crystal  case  method  Wiberg bond order between the central Ge and the leaving Si  partial charge on the central Ge from IAO population analysis [e]  partial charge on the leaving silicon from intrinsic atomic orbital analysis [e]
TS2 for the aqueous HO2⁻ oxidation of the Ge-Si bond in the Ge(SiH3)(OH)2-SiH3 cluster model of SiGe  2 further explicit waters, etchant at 1 mol/L, multistep oxidation; at this point: Ge-Si breaks  ωB97M-V/SMD//B3LYP-D4  0.32  0.54  0.87